Calculated properties

compound  space group  theory  result
In2B2Al3As7  R3m, #160  DFT (r2SCAN)  volume 21.9 Å³ per atom
LiLu2OsO6  P21/c  DFT (PBEsol)  largest spin moment on one atom 1.952 μB